First-principles data

Task: estimate the HSE06 hybrid DFT result for the Mg(In)–Mg(In) center in cubic In₂O₃.
Answer: binding energy (positive if they attract) (Fermi level at mid-gap) 0.29 eV, binding energy (positive if they attract) (Fermi level at the conduction band's bottom) -0.43 eV and binding energy (positive if they attract) (between neutral defects) 1.37 eV